## Cd₂MgSe₃ (space group Cc)
DFT (r2SCAN) results
electronic permittivity by r2SCAN: 5.54

## Ruddlesden–Popper Nb₂SrLi₂O₇ (space group Cmcm)
DFT (r2SCAN) results
electronic permittivity by r2SCAN: 4.72

## GaCdAsS (space group R3m)
DFT (r2SCAN) results
electronic permittivity by r2SCAN: 8.44

## Ta₄Ag₂O₁₁ (space group R3̄c)
DFT (r2SCAN) results
electronic permittivity by r2SCAN: 5.51

## dehydroxylated pyrophyllite (Al₂Si₄O₁₁)
DFT (r2SCAN) results
electronic permittivity by r2SCAN: 2.37

## AlSmO₃ perovskite
DFT (r2SCAN) results
electronic permittivity by r2SCAN: 4.09

## Ga₈SbAs₇ (space group F4̄3m)
DFT (r2SCAN) results
electronic permittivity by r2SCAN: 12.45

## SrCaO₄ (space group P4/mmm)
DFT (r2SCAN) results
electronic permittivity by r2SCAN: 3.16